## Sc2BiTe (R-3m), neutral Te vacancy defect, 28-atom host supercell, chemical potentials taken from the elemental phases
DFT (PBEsol) results
formation energy: 3.60 eV